First-principles data

At the RPBE on r2SCAN geometries level, cadmium impurity atoms dissolved in Al₂Pt (space group Fm3̄m, cubic) (rich limits set by the pure elements or spontaneous vacancies, ignoring other compounds) (remark: the same calculation in r2SCAN missed its lab check) shows a Pt-rich equilibrium activation enthalpy of diffusion via V_Al, with its most stable site as the zero of energy of 1.51 eV and an activation energy for Al-vacancy-mediated diffusion at equilibrium under Al-rich conditions, referenced to the most stable site of 3.52 eV.
According to r2SCAN, titanium impurity atoms dissolved in AlOs (space group Pm3̄m, cubic) (rich limits set by the pure elements or spontaneous vacancies, ignoring other compounds) (remark: this method missed its lab check) has an Os-rich equilibrium activation enthalpy of diffusion via V_Al, with its most stable site as the zero of energy of 6.80 eV and an activation energy for Al-vacancy-mediated diffusion at equilibrium under Al-rich conditions, referenced to the most stable site of 7.85 eV.